HSE06+D3(BJ) predicts that Br<sub>4</sub>C<sub>4</sub>S<sub>3</sub> (P-1, No. 2) has a volume of 22.5 Å³/atom.